Formula & System & Method & Remark & C_Q(¹⁷O) [MHz] & Electric-field-gradient (EFG) asymmetry η \\
\hline
amorphous InGaZnO4 with a low mass density of 5.53 g cm⁻³ & O atom (bonded to 1 In, 1 Ga and 1 Zn; 3.31 Å from the defect) at an O vacancy (charge 0; the missing O was bonded to 1 In, 2 Ga and 1 Zn; nearest metals Zn at 1.5 Å, Ga at 1.7 Å, Ga at 2.3 Å, In at 2.4 Å and Ga at 3.7 Å) & r2SCAN & such values missed their lab check; a learned potential made the glass & 5.01 & 0.22 \\